Simulation summary

At the r2SCAN meta-GGA level, tetragonal Mo-Ag-Cu compound Mo2Ag2Cu (space group I4mm) shows a density of electronic states g(E) within roughly 0.2 eV on either side of the Fermi level of 0.653 states/eV per atom. At the DFT-LDA level, TiP-type ZrAs (space group P63/mmc) (started as P63/mmc) shows an E_f of -1.26 eV atom⁻¹. At the r2SCAN meta-GGA level, LaBiO2Se (space group I4mm) shows an effective mass of electrons of 0.28 m_0. According to r2SCAN meta-GGA, orthorhombic ordered Mg0.25Hg0.75S0.5Se0.5 (space group Fmm2) has a hole effective mass m_h* harmonically averaged over directions of 0.183 m_0. According to DFT (PBEsol), cubic Zr-Mo-Zn compound ZrMoZn4 (space group F-43m) ((111) plane strained biaxially by +1%) has a theoretical energy band gap of 0.00 eV. According to r2SCAN meta-GGA, tetragonal Sc2GeS (space group I-42d) has an effective mass of electrons of 2.08 m_0. According to r2SCAN meta-GGA, Ca2Pt3Rh (space group R-3m) has a bulk resistivity × MFP, c direction of 18.99 10⁻¹⁶ Ω m². According to HSE06 hybrid DFT, Ba2MgCl6 (space group P-62m) has a theoretical smallest direct gap of 4.839 eV. At the r2SCAN meta-GGA level, tetragonal ruthenium aluminum germanide (Ru4Al3Ge) (space group P4/mmm) (with the lattice vectors of Fe4Al3Ge) (remark: without LO-TO splitting) shows a highest-frequency Γ mode without LO–TO splitting of 437 cm-1. At the DFT (PBEsol) level, rhombohedral gold tin antimonide (Au2SnSb) (space group R3m) shows an E_f of -0.06 eV atom⁻¹. At the HSE06 hybrid DFT level, trigonal magnesium cadmium zinc sulfide (MgCd4ZnS6) (space group P3m1) shows a theoretical energy band gap of 2.51 eV. According to sX-LDA, InGa3PAs3 (space group Amm2) has a theoretical energy band gap of 0.55 eV. At the HSE06 hybrid DFT level, ZnGa2SiAsP3 (space group Cm) shows an average distance from As to its 4 nearest neighbors of 2.420 Å and an average distance from P to its 4 nearest neighbors of 2.348 Å. At the B1WC level, ZrOHI (space group R-3m) shows a theoretical energy band gap of 3.05 eV. At the r²SCAN+D3(BJ) level, rhombohedral LiYSSe (space group R3m) shows a static dielectric constant of 17.0. At the DFT (PBEsol) level, La3LuN2Se2F2 (space group Cm) shows a static dielectric constant of 16.7.